crystal; symmetry; theory; magnetic moment [μB/atom]
YSe2S; Cmcm; r2SCAN+rVV10; 0.0
CaPd2As2; I4/mmm; r2SCAN+rVV10; 0.0
Mg5CuHg3; P-62m; DFT (r2SCAN); 0.0
AgNbCl6; P1; r2SCAN+rVV10; 0.0